[DFT-PBEsol] hexagonal Sr3IrN3 (space group P6_3/m): average DOS within approximately ±0.4 eV of the Fermi level = 0.618 states/eV per atom
[DFT (r2SCAN)] tetragonal Y5RhAu4 (space group P4/mmm), (110) face, thickness t = 7.5 Å: average DOS within approximately ±0.2 eV of the Fermi level = 0.709 states/eV per atom
[hybrid DFT (HSE06)] cubic NaLi3Ti4Ir4Sn4 (space group P-43m): theoretical band gap = 1.8 eV
[SevenNet-l3i5 (machine-learned potential)] Ta5Cr (space group Cmmm): lowest Γ-point phonon frequency excluding acoustic modes (imaginary reported as negative) = 68.52 cm⁻¹
[DFT (r2SCAN)] hexagonal Mg14CuBi (space group P-6m2), Al on the Mg site (next to 12 Mg), doped with 2.38% aluminum: average DOS within approximately ±0.4 eV of the Fermi level = 0.347 states/eV per atom
[mBEEF] rhombohedral Ca2IrRh3 (space group R-3m), Pt on the Ir site, 1 out of 4 (remark: doubtful: it includes the strain energy of another functional's geometry): energy of substitution = -1.1 eV
[hybrid DFT (HSE06)] rhombohedral La2RhSe (space group R-3m), (11-20) face, thickness t = 4.1 Å: workfunction = 2.8 eV
[SCAN] monoclinic Ni3Al2ZnGa (space group C2/m) (remark: doubtful: it includes the strain energy of another functional's geometry): mixing energy relative to Ni3Zn3Ga and Ni3Al3Ga in the R-3m structure = -2.239 meV/atom
[DFT-PBEsol] NiB2VO6 (space group R-3), Au substituting for Ni, 1 in 4 (remark: not the ground state): average DOS within approximately ±0.4 eV of the Fermi level = 0.344 states/eV per atom, spin polarization near the Fermi level = 64.38 %, net magnetic moment of the simulation cell (spin only) = 8.994 Bohr magnetons, largest local spin magnetic moment μ_spin = 1.534 Bohr magnetons
[r2SCAN+SOC] MgTiAu4 (space group P4/mmm), (110) surface, 7.2 Å film (remark: doubtful: it includes the strain energy of another functional's geometry): surface energy σ = 1.1 J/m^2
[r2SCAN+D3(BJ)] AlB7N4P4 (space group Cm), sheet, 1 layer: avg. NN distance rNN = 1.618 Å, separation of the outermost nuclei along the surface normal = 10.66 Å, unit cell dimension a = 2.613 Å, lattice constant b = 5.026 Å
[MGGAC] WSTe (space group R3m), sheet, 2 layers (remark: doubtful): ionization potential (IP) = 4.0 eV
[DFT-PBEsol] calcium zirconate, (010) slab, around 10 Å in thickness, indices relative to the ordered structure's axes, outermost Ca exchanged for Sr: ionization potential (IP) = 2.6 eV
[HSE06+D3(BJ)] trigonal TiPt2SSe5 (space group P3m1), neutral missing Pt atom (next to 6 Se), supercell size: 36 atoms: average DOS within approximately ±0.4 eV of the Fermi level = 0.150 states/eV per atom
[DFT-PBEsol] FePt2Ni (space group I-4m2), (100) surface, 9.3 Å film: magnetization M = 1.1 Bohr magnetons per atom
[PET-OMat-S (machine-learned potential)] rhombohedral HfTi2Cr2N5 (space group R3m), Zr on the Ti site (site 1 of 2), 1 out of 8: energy of substitution = 0.2 eV
[hybrid DFT (HSE06)] orthorhombic ThIr2Ge2 (space group Cmme), As on the Ge site (5-fold site), 1 out of 12: average DOS within approximately ±0.4 eV of the Fermi level = 0.373 states/eV per atom
[DFT-PBEsol] orthorhombic perovskite BTO, As on the Ti site, 1 out of 6: unit cell dimension a = 3.939 Å, lattice constant b = 5.701 Å, unit cell dimension c = 5.733 Å, mean distance between the dopant and its 6 nearest neighbours = 2.045 Å, ΔV/V (per-atom volumes) = 1.489 %
[PET-OMat-S (machine-learned potential)] tetragonal CaPtPdAl2 (space group P4/nmm), neutral Al antisite on the Pt site, 40-atom supercell, elemental reference states: formation energy = 2.4 eV
[optB88-vdW] monoclinic Si8Ge3C3Sn2 (space group Pm) (remark: doubtful: it includes the strain energy of another functional's geometry): mixing energy relative to Si4C3Sn and Si4Ge3Sn in the R3m structure = 161.6 meV/atom
[DFT (r2SCAN)] HfWSi (space group Pnma), As substituting for Si, 1 in 8: energy of substitution = 0.5 eV
[DFT-PBEsol] trigonal CoAu2In2 (space group P3m1), Li on the Au site (11-fold site), 1 out of 12: energy of substitution = -0.3 eV
[hybrid DFT (HSE06)] rhombohedral BaRhCu2 (space group R3m), (11-20) face, thickness t = 8.6 Å: theoretical band gap = 0.0 eV
[hybrid DFT (HSE06)] trigonal Zr3PtCu2Al3 (space group P31m), neutral missing Cu atom, 27-atom supercell, elemental reference states (remark: doubtful: it includes the strain energy of another functional's geometry): formation energy = 2.2 eV
[DFT (r2SCAN)] tetragonal BaNiSi (space group P4/nmm), (100) face, thickness t = 6.0 Å: surface energy σ = 0.8 J/m^2
[r2SCAN+SOC] orthorhombic MgNb2S4 (space group Pnnm): harmonic mean of the directional hole effective masses = 0.526 m₀
[DFT (r2SCAN)] galena (PbS) (space group Fm-3m), Nb substituting for Pb, 1 in 16: unit cell dimension a = 5.933 Å, mean distance between the dopant and its 6 nearest neighbours = 2.756 Å, ΔV/V (per-atom volumes) = -2.117 %
[DFT-PBEsol] orthorhombic La2IrPd (space group Amm2): average DOS within approximately ±0.2 eV of the Fermi level = 0.556 states/eV per atom, mean Fermi velocity ⟨vF⟩ = 5.234 10⁵ m/s
[hybrid DFT (HSE06)] triclinic CrTiVSe4 (space group P1) (remark: doubtful): largest local spin magnetic moment μ_spin = 3.193 Bohr magnetons
[PBEsol+DMFT] tetragonal Ta3CrC4 (space group P4/mmm), Mo on the Cr site, 1 out of 4: long-time d-shell moment in the paramagnet (maximum over sites) = 1.614 Bohr magnetons, largest instantaneous d-shell magnetic moment = 2.381 Bohr magnetons
[hybrid DFT (HSE06)] cubic Au3TaSe4 (space group P-43m): longitudinal sound speed in the polycrystalline material = 2.600 km/s, S-wave velocity of the polycrystalline material = 1.455 km/s, Debye temperature from elastic constants = 157.7 K
[hybrid DFT (HSE06)] magnesium diboride, (10-11) slab, ≈11-Å-thick layer: average DOS within approximately ±0.2 eV of the Fermi level = 0.192 states/eV per atom